DFT results

DFT (r2SCAN) run on Hf4MgN5 (I4/m, No. 87) finished: density of states N(E) averaged over approximately EF ± 0.2 eV = 0.200 states/eV per atom
DFT (PBEsol) run on VP4 (C2/m), (001) surface, 19.5 Å film finished: density of states N(E) averaged over approximately EF ± 0.2 eV = 0.374 states/eV per atom
DFT (r2SCAN) run on Nb2TaSi6 (C222, No. 21) finished: density of states N(E) averaged over approximately EF ± 0.2 eV = 0.343 states/eV per atom
hybrid DFT (HSE06) run on ScAg4 (I4/m) finished: density of states N(E) averaged over approximately EF ± 0.2 eV = 0.298 states/eV per atom
DFT (r2SCAN) run on VMo4 (C2/m) finished: density of states N(E) averaged over approximately EF ± 0.2 eV = 0.502 states/eV per atom
hybrid DFT (HSE06) run on Fe3Sc2Si (10-10) (P63/mmc, No. 194), t_film = 12.7 Å finished: density of states N(E) averaged over approximately EF ± 0.2 eV = 0.301 states/eV per atom, DOS spin polarization near EF = -26.16 %, largest local magnetic moment (spin contribution) = 2.916 Bohr magnetons
DFT (r2SCAN) run on Mn2Zn5, (001) film, about 10 Å thick ({11-23} on the underlying hexagonal axes), with Fe for the outermost Mn finished: density of states N(E) averaged over approximately EF ± 0.2 eV = 0.405 states/eV per atom, DOS spin polarization near EF = -27.59 %, largest local magnetic moment (spin contribution) = 3.859 Bohr magnetons
DFT (PBEsol) run on In (10-10) (P63/m, No. 176), t_film = 10.1 Å finished: density of states N(E) averaged over approximately EF ± 0.2 eV = 0.353 states/eV per atom